Computed values

NiSiO3 (C2/c, no. 15); r2SCAN; site magnetic moment (max.): 1.68 μB; magnetic polarization J: 0.00 T; ferromagnetic stabilization energy relative to the lowest competing magnetic order: -2 meV per magnetic atom
Fe5Si3 (P63/mcm); r2SCAN; site magnetic moment (max.): 2.46 μB; magnetic polarization J: 0.00 T; magnitude of the spin polarization at the Fermi level: 0.00 %; ferromagnetic stabilization energy relative to the lowest competing magnetic order: -11 meV per magnetic atom; vs expt.: ordered moment 1.55 μB (D8_8 (Mn5Si3 type), for Fe, 0 K, 6g site), saturation magnetisation 0.75 T
La3AlGe (Pmc21); r2SCAN; site magnetic moment (max.): 0.09 μB; magnetic polarization J: 0.00 T; magnitude of the spin polarization at the Fermi level: 4 %; ferromagnetic stabilization energy relative to the lowest competing magnetic order: 4 meV per magnetic atom
Ca2CoMoO6 (C2/m); r2SCAN+U; site magnetic moment (max.): 2.59 μB; magnetic polarization J: 0.00 T; ferromagnetic stabilization energy relative to the lowest competing magnetic order: -13 meV per magnetic atom